crystal & space group & case & functional & theoretical smallest direct gap [eV] \\
\hline
ordered Cd$_{0.5}$Mg$_{0.5}$S$_{0.75}$Se$_{0.25}$ & No. 25 & - & sX-LDA & 2.320 \\
ordered In$_{0.5}$Ga$_{0.25}$Al$_{0.25}$P & No. 156 & under 4 GPa pressure & HSE06 & 1.677 \\
calcium barium telluride Ca$_{2}$BaTe$_{3}$ & No. 164 & using the Ca$_{2}$PbTe$_{3}$ cell parameters & PBEsol & 1.892 \\
barium tin oxide BaSn$_{2}$O$_{3}$ & No. 15 & under +0.75% shear between [001] and [010] & HSE06 & 2.261 \\
Sb$_{2}$O$_{5}$ & No. 43 & +1% (001) biaxial strain & HSE06 & 2.706 \\
ordered AlP$_{0.5}$Sb$_{0.5}$ & No. 26 & - & PBE0 & 2.110 \\
monoclinic Ag$_{2}$CO$_{3}$ & - & under 8 GPa pressure & HSE06 & 2.753 \\
PF$_{3}$ & No. 40 & - & B3PW91 & 7.896 \\